First-principles data

CrCu7 [Fm-3m], Mn substituting for Cr, 1 in 4 by DFT-PBEsol -> mean density of states in a window of roughly ±0.4 eV centred on EF 0.393 states/eV per atom, spin polarization around the Fermi energy -10.11 %, net spin magnetisation per cell 15.89 Bohr magnetons, largest local magnetic moment (spin contribution) 3.599 Bohr magnetons